Computed values

amorphous SiO2 with 4.1 OH per nm², reaction O-H* + (O)2WF4* → (O)3WF3* + HF (later ligand exchange; following O-H* + WF6 → O-WF5* + HF and then O-H* + O-WF5* → (O)2WF4* + HF; the grafted W is bonded to two O of the surface), 1.45 nm² cell by RPBE//r²SCAN+rVV10 (remark: r2SCAN+rVV10 missed its lab check on barriers; a higher saddle may lie on the way; may be largely strain; one patch of a glass that a learned potential made) → activation energy barrier (Ea) 2.46 eV, reverse activation energy from the adsorbed products 0.09 eV
β-Si3N4(0001) with 6.0 × 10¹⁴ cm⁻² OH and 6.0 × 10¹⁴ cm⁻² NH, reaction O-H* + Ru(PhEt)(Et-chd) → O-Ru(PhEt)(Et-chd·H)* (Ru(PhEt)(Et-chd) = (1-ethyl-1,4-cyclohexadiene)(ethylbenzene)ruthenium), A = 1.50 nm² per cell by rev-vdW-DF2//r²SCAN+rVV10 (remark: r2SCAN+rVV10 missed its lab check on barriers; a lower path may exist; the slab has a lower form) → activation energy from the adsorbed state 1.01 eV, TS energy relative to separated reactants 0.25 eV
hydroxylated alpha-Al2O3 (0001) surface with 15.3 bridging OH groups per square nanometre, reaction O-H* + (O)2Hf(NEtMe)2* → (O)3Hf(NEtMe)* + HNEtMe (later ligand exchange; following O-H* + Hf(NEtMe)4 → O-Hf(NEtMe)3* + HNEtMe and then O-H* + O-Hf(NEtMe)3* → (O)2Hf(NEtMe)2* + HNEtMe; the grafted Hf is bonded to two O and one OH of the surface), A = 1.37 nm² per surface cell by rev-vdW-DF2//r²SCAN+rVV10 (remark: r2SCAN+rVV10 missed its lab check on barriers) → activation energy barrier (Ea) 0.05 eV, reverse activation energy from the adsorbed products 0.93 eV, effective energy barrier including the desorption step (largest climb from any state to any later state) 0.92 eV
bare Ru(0001), reaction Si(OH)(OtBu)3 → Si(OtBu)3* + OH* (Si(OH)(OtBu)3 = tris(tert-butoxy)(hydroxy)silane), 1.01 nm² cell by optB88-vdW//r²SCAN+rVV10 (remark: r2SCAN+rVV10 missed its lab check on barriers; a lower path may exist; crowded by its periodic images) → activation energy from the adsorbed state 1.08 eV, TS energy relative to separated reactants -0.62 eV
clean GaAs(001)-c(4×4)β surface, reaction PH2C(CH3)3(g) → PHC(CH3)3* + H* (dissociative adsorption) at the two atoms of one dimer (bare As and bare As), dimer at the centre of its block, simulation cell of 1.28 nm² by rev-vdW-DF2//r²SCAN+rVV10 (remark: r2SCAN+rVV10 missed its lab check on barriers) → activation barrier relative to the adsorbed state 1.85 eV, transition state energy with respect to the isolated reactants 1.39 eV, energetic span δE, max(Ej − Ei) with state j after state i 1.85 eV
(110) face of silicon in which every outermost atom carries one hydrogen atom, reaction Si-H* + MoO2Cl2 → Si-(MoO2Cl2·H)*, A = 1.25 nm² per cell by rev-vdW-DF2//r²SCAN+rVV10 (remark: r2SCAN+rVV10 missed its lab check on barriers) → activation energy from the adsorbed state 0.80 eV, TS energy relative to separated reactants 0.48 eV
otherwise H-covered Si(001)-2×1, with its top two layers of Ge, reaction Cl* + H* → HCl(g) (recombinative desorption) at the two atoms of one dimer (Ge-Cl and Ge-H), A = 2.36 nm² per surface cell by r²SCAN+rVV10 (remark: this method missed its lab check on barriers) → activation energy barrier (Ea) 1.83 eV, reverse activation energy from the adsorbed products 0.02 eV, effective energy barrier including the desorption step (largest climb from any state to any later state) 2.13 eV
bare W(110) slab, reaction CF3COOH → C2OF3* + O* + H* (in which further bonds part too), A = 1.13 nm² per cell by optB88-vdW//r²SCAN+rVV10 (remark: r2SCAN+rVV10 missed its lab check on barriers) → activation energy from the adsorbed state 0.66 eV, TS energy relative to separated reactants -1.53 eV
H-passivated Ge(100)-(2×1), each dimer atom bonded to one H, reaction Ge-H* + HfCl4 → Ge-Cl* + HfHCl3 (ligand's swap with surface hydrogen), A = 1.28 nm² per surface cell by HSE06-D3(BJ)//r²SCAN+rVV10 (remark: not checked against measurements) → activation barrier relative to the adsorbed state 1.23 eV, transition state energy with respect to the isolated reactants 0.44 eV, reverse activation energy from the adsorbed products 0.16 eV, effective energy barrier including the desorption step (largest climb from any state to any later state) 2.03 eV
wurtzite ZnO(0001) with a bridging hydroxyl coverage of 5.6 OH/nm², reaction O-H* + GaMe3 → O-GaMe2* + CH4 (first ligand exchange), A = 1.08 nm² per surface cell by rev-vdW-DF2//r²SCAN+rVV10 (remark: r2SCAN+rVV10 missed its lab check on barriers; a more strongly bound state lies off this path; the polar slab has an unscreened field) → activation barrier relative to the adsorbed state 0.93 eV
monoclinic HfO2(001) after amination to coverages of 3.8 nm⁻² bridging NH2 and 3.8 nm⁻² bridging OH, reaction NH2* + BuSH → SBu* + NH3 (BuSH = butanethiol), A = 1.06 nm² per cell by optB88-vdW//r²SCAN+rVV10 (remark: r2SCAN+rVV10 missed its lab check on barriers; the slab has a lower form) → activation energy from the adsorbed state 0.51 eV, TS energy relative to separated reactants -0.36 eV
model Ru native oxide: disordered RuO2 overlayer on Ru(0001), 3.8 OH per nm², reaction HfCl4 → HfCl3* + Cl*, A = 1.57 nm² per cell by rev-vdW-DF2//r²SCAN+rVV10 (remark: r2SCAN+rVV10 missed its lab check on barriers; from a constrained structure, not a true saddle; includes a change of the surface's moments; its electronic state is in doubt; one patch of a glass that a learned potential made) → activation energy from the adsorbed state -0.01 eV
bare C54-TiSi2(001) slab, reaction Ru(dmbd)(CO)3 → C9H9O3Ru* + H* (by C-H scission; Ru(dmbd)(CO)3 = tricarbonyl(2,3-dimethylbutadiene)ruthenium), A = 1.57 nm² per cell by optB88-vdW//r²SCAN+rVV10 (remark: r2SCAN+rVV10 missed its lab check on barriers; other bonds change too; the slab has a lower form) → activation energy from the adsorbed state 1.12 eV, TS energy relative to separated reactants -1.71 eV
Re (0001) surface, no adsorbates, etch step SF6(g) → 3 F (each on 1 Re) + SF3 (near the surface, with no covalent bond to it), where the SF3 is held as a cation (SF6 breaking its S-F bond), surface area of 1.05 nm² per cell by RPBE//r²SCAN+rVV10 (remark: not checked against measurements) → activation barrier relative to the adsorbed state 0.37 eV, TS energy relative to separated reactants 0.59 eV, reverse reaction barrier 2.75 eV, highest overall barrier between any state and a later state on the energy profile 0.59 eV
4H-SiC(000-1) with single-bilayer steps and hydrogen passivation everywhere but the reaction site, reaction SiH3* + H* → SiH2* + H2(g) (elimination from an adsorbed fragment; the group's H leaves with the other site's H, and its Si atom bonds to that site) at an atom of a step's edge and a top atom bonded to it (Si-SiH3 and C-H), A = 2.62 nm² per surface cell by r²SCAN+rVV10 (remark: not checked against measurements) → activation energy barrier (Ea) 3.75 eV, reverse activation energy from the adsorbed products 1.72 eV
clean TiN(100) surface, reaction [C6H5S]* + Ru(tmm)(CO)3 → [C6H5S]Ru(tmm)(CO)2* + CO (Ru(tmm)(CO)3 = tricarbonyl(trimethylenemethane)ruthenium) at a full inhibitor layer of benzenethiol (bound by PhSH → C6H5S* + ½ H2; 2.8 per nm²), A = 1.78 nm² per cell by rev-vdW-DF2//r²SCAN+rVV10 (remark: not checked against measurements; a higher saddle may lie on the way; a spectator ligand has slipped on or left its metal; an unconfirmed saddle; its electronic state is in doubt) → activation energy from the adsorbed state 1.54 eV